Calculations on a surface Ru atom (bonded to 9 Ru, and to C of the adsorbate; level with the adsorbate-free surface's top heavy atom; one of 3 alike) beside reacted HfCp2Me2 (split into C11H13Hf (on Ru) and CH3 (on Ru)) on bare Ru(0001) (coverage 0.99 per nm²) with RPBE ΔSCF on r2SCAN+rVV10 geometries (remark: its lab check passed, but had no case like this; other products may be lower) yield a core-level Ru 3d5/2 binding energy (from the Fermi level, calibrated to one measured line) of 279.78 eV and a core-level Ru 3d5/2 binding-energy shift (relative to the substrate's own line) of -0.22 eV.